First-principles data

Crystal & Symmetry & Case & Theory & Remark & Result \\
\hline
Cs3RbS2 & P-4m2 & - & PET-OMAD-S (machine-learned potential) & - & lowest optical phonon at the zone centre (negative if imaginary) 14.81 cm⁻¹; mean lattice thermal conductivity at 300 K 1.061 W/(m K); lattice thermal conductivity across the c axis at 300 K 1.079 W/(m K); lattice thermal conductivity along the c axis at 300 K 1.026 W/(m K); mean lattice thermal conductivity at 300 K with a single isotope of each element 1.062 W/(m K) \\
PNO2F6 & Cmmm & at 1 GPa & HISS & - & calculated smallest direct gap 6.623 eV \\
CaAuSi & P-6m2 & on the lattice of SrAuSi & DFT-PBEsol & - & resistivity at 300 K 20.4 μΩ cm \\
InSe & Pnnm & - & r2SCAN+rVV10 & - & volume 26.3 Å³ per atom \\
NaLi2Sb & R3m & - & MACE-MPA-0 (machine-learned potential) & - & formation energy -0.51 eV per atom \\
AsSeBr & P3m1 & - & PBEsol+D3+SOC & - & hole mass (harmonic mean over directions) 0.536 m_e \\
CuAgCoBr4 & I-4 & - & PBE0 & - & largest spin moment on one atom 2.658 μB \\
Ba3AlO4F & I4/mcm & - & r2SCAN+D3(BJ)-ATM & - & volume 16.6 Å³ per atom \\
BGa3P3Sb & P3m1 & - & DFT (LDA) & - & density of states within about 0.2 eV of the Fermi level 0.150 states/eV per atom \\
Rh3CuIn4 & P4/mmm & - & rev-vdW-DF2 & - & volume 16.7 Å³ per atom \\
Sr3Ga2As4 & C2/m & - & DFT-HSE06 & - & formation energy -0.94 eV per atom \\
La2NiPdMn2Ge4 & C222 & - & HISS & - & calculated band gap 0.00 eV \\
Ti3Ir2ZnGa2Al & Amm2 & - & SevenNet-0 (machine-learned potential) & without LO-TO splitting & highest zone-center phonon frequency 278 cm⁻¹ \\
Sc2SeTe & R-3m & - & PET-OMat-S (machine-learned potential) & - & bulk modulus 70 GPa \\
Hf2TaInC & P4/mmm & - & PET-OMat-S (machine-learned potential) & - & bulk modulus 152 GPa \\
TiNH & F-43m & +3% shear strain between [001] and [110] & DFT (LDA) & without LO-TO splitting & highest zone-center phonon frequency 1228 cm⁻¹ \\